{"formula": "InGaZnO4 (amorphous)", "case": "O atom (bonded to 3 In at 2.09 to 2.18 Å), non-defective cell, melt-quench realization 8", "xc": "DFT-r2SCAN", "remark": "such values missed their lab check; a learned potential made the glass", "quadrupole coupling C_Q of ¹⁷O [MHz]": 5.08, "field-gradient asymmetry η": 0.20}
{"formula": "a-InGaZnO (In:Ga:Zn = 3:1:2)", "case": "O atom (bonded to 4 In and 1 Zn at 2.11 to 2.49 Å), non-defective cell, melt-quench realization 6", "xc": "r2SCAN with semicore states", "remark": "such values missed their lab check; a learned potential made the glass; the sign means little, as η is near 1", "quadrupole coupling C_Q of ¹⁷O [MHz]": -2.09}